First-principles data

Crystal  System  Method  Remark  Solution energy (taking up fluorite CeO2 and giving off monoclinic HfO2) [eV per Ce]  Doping-induced change in the vacuum level difference (dopant-side surface minus opposite surface) [eV]
m-HfO2 (-111) slab in vacuum (P21/c, 6 cation layers)  bare, doped with 1 Ce for Hf per 44 Å² cell, dopants in the outermost cation layer  LDA on r2SCAN+rVV10 geometries  not checked against measurements  -0.218  -0.49